First-principles data

Within harmonic transition-state theory on r2SCAN+rVV10//rev-vdW-DF2, the surface step [CH$_3$][N]1[Si]2[N]([CH$_3$])[C]12[CH$_3$]* → cyclo[C(CH$_3$)(NCH$_3$)N(CH$_3$)Si]* on Ni(111) (remark: the same calculation in rev-vdW-DF2 missed its lab check on barriers; further bonds break past the saddle) is found to have a log10 of the forward rate coefficient in s⁻¹ at 200 °C of 3.8, a log10 of the forward rate coefficient in s⁻¹ at 300 °C of 4.9 and a log10 of the forward rate coefficient in s⁻¹ at 400 °C of 5.8.
Within harmonic transition-state theory on rev-vdW-DF2, the dissociation of adsorbed SiBrCl into adsorbed SiCl and Br on Mo/Si-terminated tetragonal MoSi$_2$(110) (remark: this method missed its lab check on barriers) is found to have a log10 of the forward rate coefficient in s⁻¹ at 200 °C of 11.8, a log10 of the forward rate coefficient in s⁻¹ at 300 °C of 11.9, a log10 of the forward rate coefficient in s⁻¹ at 400 °C of 12.0 and a log₁₀(k_−1/s⁻¹), reverse step, per site with θ = 1 for each reacting adsorbate, T = 300 °C of 8.6.
the reaction Al(CH2CHCH2)I2* → Al(CH2CHCH2)I* + I* on Al-terminated Ni2Al3(10-11) was studied in harmonic transition-state theory on optB88-vdW//rev-vdW-DF2 (remark: the same calculation in rev-vdW-DF2 missed its lab check on barriers), where its log10 of the forward rate coefficient in s⁻¹ at 200 °C equals 8.8, its log10 of the forward rate coefficient in s⁻¹ at 300 °C equals 9.7, its log10 of the forward rate coefficient in s⁻¹ at 400 °C equals 10.3, its log₁₀(k_−1/s⁻¹), reverse step, per site with θ = 1 for each reacting adsorbate, T = 300 °C equals 6.6 and its log10 of the reactive sticking coefficient at 300 °C equals 0.0.
the reaction CF3CO* → CCF3* + O* on Ir(111) precovered with 5.8 O per nm² (1.03 nm² cell) was studied in harmonic transition-state theory on r2SCAN+rVV10//rev-vdW-DF2 (remark: the same calculation in rev-vdW-DF2 missed its lab check on clean surfaces' barriers; the barrier may be too high, as the path starts above the reactants' lowest state), where its log10 of the forward rate coefficient in s⁻¹ at 200 °C equals -7.6, its log10 of the forward rate coefficient in s⁻¹ at 300 °C equals -4.0, its log10 of the forward rate coefficient in s⁻¹ at 400 °C equals -1.5 and its log₁₀(k_−1/s⁻¹), reverse step, per site with θ = 1 for each reacting adsorbate, T = 300 °C equals -3.2.
Within harmonic transition-state theory on rev-vdW-DF2, the reaction Mo((CH3)3CN)2(NH)* → Mo((CH3)3CNH)((CH3)3CN)N* on Mo/N-terminated β-Mo2N(001) (remark: this method missed its lab check on barriers) is found to have a log10 of the forward rate coefficient in s⁻¹ at 200 °C of -2.9, a log10 of the forward rate coefficient in s⁻¹ at 300 °C of 0.0, a log10 of the forward rate coefficient in s⁻¹ at 400 °C of 2.0 and a log10 of the reverse rate constant in s⁻¹ at 300 °C of 1.5.
Within harmonic transition-state theory on RPBE//rev-vdW-DF2, the CH$_3$OH* → CH$_3$* + OH* elementary step on ruthenium (10$\bar{1}$5) with 1.8 acac ligands per square nanometre (1.69 nm² cell, acac: acetylacetonate) (remark: the barrier may be too high, as the path starts above the reactants' lowest state) is found to have a log10 of the forward rate coefficient in s⁻¹ at 200 °C of -6.4, a log10 of the forward rate coefficient in s⁻¹ at 300 °C of -3.0, a log10 of the forward rate coefficient in s⁻¹ at 400 °C of -0.6, a log₁₀(k_−1/s⁻¹), reverse step, per site with θ = 1 for each reacting adsorbate, T = 300 °C of -11.8 and a log10 of the reactive sticking coefficient at 300 °C, neglecting site blocking by the layer of -15.7.
the reaction Ta((CH3)3CN)(N(CH3)2)3* → Ta(CH3C(CH2)(CH3)N)(N(CH3)2)3* + H* on N-terminated ε-TaN(10-11) was studied in harmonic transition-state theory on rev-vdW-DF2 (remark: this method missed its lab check on barriers), where its log10 of the forward rate coefficient in s⁻¹ at 200 °C equals 9.9, its log10 of the forward rate coefficient in s⁻¹ at 300 °C equals 10.4, its log10 of the forward rate coefficient in s⁻¹ at 400 °C equals 10.7, its log₁₀(k_−1/s⁻¹), reverse step, per site with θ = 1 for each reacting adsorbate, T = 300 °C equals 3.0 and its log10 of the reactive sticking coefficient at 300 °C equals 0.0.
Within harmonic transition-state theory on r2SCAN+rVV10//rev-vdW-DF2, H transfer to the surface (SiH$_2$Cl$_2$* → SiHCl$_2$* + H*) on the Si-terminated (112) slab of tetragonal WSi$_2$ with a preadsorbed Br layer of 6.4 atoms nm⁻² (surface cell area 1.24 nm²) (remark: the same calculation in rev-vdW-DF2 missed its lab check on clean surfaces' barriers; the surface itself rearranges; an adsorbed state may be short-lived; the layer has a lower arrangement that the search missed; the barrier may be too high, as the path starts above the reactants' lowest state; the layer rearranges into a higher form than its reference, and a lower one may exist) is found to have a log10 of the forward rate coefficient in s⁻¹ at 200 °C of -6.5, a log10 of the forward rate coefficient in s⁻¹ at 300 °C of -3.3 and a log10 of the forward rate coefficient in s⁻¹ at 400 °C of -1.0.
the transfer of one chlorine atom from RhCl(CO)$_2$* to the surface, leaving Rh(CO)$_2$*, on H-modified RhAl(110) (Al/Rh-terminated, 11.9 preadsorbed H/nm²) (surface cell area 1.01 nm²) was studied in harmonic transition-state theory on r2SCAN+rVV10//rev-vdW-DF2 (remark: the same calculation in rev-vdW-DF2 missed its lab check on clean surfaces' barriers; the barrier may be too high, as the path starts above the reactants' lowest state; the saddle has no imaginary mode on a rigid slab; may be too fast, as any rise to the separated fragments isn't counted), where its log10 of the forward rate coefficient in s⁻¹ at 200 °C equals 5.8, its log10 of the forward rate coefficient in s⁻¹ at 300 °C equals 7.1, its log10 of the forward rate coefficient in s⁻¹ at 400 °C equals 8.0 and its log10 of the reactive sticking coefficient at 300 °C, neglecting site blocking by the layer equals 0.0.
MoO$_2$Cl$_2$* → MoOCl$_2$* + O* on Mo(321) precovered with 5.4 Si/nm² (surface cell area 1.11 nm²) was studied in harmonic transition-state theory on optB88-vdW//rev-vdW-DF2 (remark: the same calculation in rev-vdW-DF2 missed its lab check on clean surfaces' barriers; it may split as it lands; may be too fast, as any rise to the separated fragments isn't counted), where its log10 of the forward rate coefficient in s⁻¹ at 200 °C equals 8.7, its log10 of the forward rate coefficient in s⁻¹ at 300 °C equals 9.4 and its log10 of the forward rate coefficient in s⁻¹ at 400 °C equals 9.8.
Within harmonic transition-state theory on optB88-vdW//rev-vdW-DF2, Al(CH$_3$CH(CH$_2$)CH$_3$)(acac)* dissociation into Al(acac)* and CH$_3$CH(CH$_2$)CH$_3$* on Al/Ru-terminated RuAl(110) (acac: acetylacetonate) (remark: the same calculation in rev-vdW-DF2 missed its lab check on barriers) is found to have a log10 of the forward rate coefficient in s⁻¹ at 200 °C of 2.5, a log10 of the forward rate coefficient in s⁻¹ at 300 °C of 4.6, a log10 of the forward rate coefficient in s⁻¹ at 400 °C of 6.1 and a log₁₀(k_−1/s⁻¹), reverse step, per site with θ = 1 for each reacting adsorbate, T = 300 °C of 5.0.
Within harmonic transition-state theory on rev-vdW-DF2, SiH$_3$N(C(CH$_3$)(NCH(CH$_3$)$_2$))(CH(CH$_3$)$_2$)* → iPr-amd* + SiH$_3$* on the Si-terminated CoSi$_2$(111) surface (iPr-amd: N,N'-diisopropylacetamidinate) (remark: this method missed its lab check on barriers; a lower, chelated state may have been missed) is found to have a log10 of the forward rate coefficient in s⁻¹ at 200 °C of 4.7, a log10 of the forward rate coefficient in s⁻¹ at 300 °C of 6.1 and a log10 of the forward rate coefficient in s⁻¹ at 400 °C of 7.1.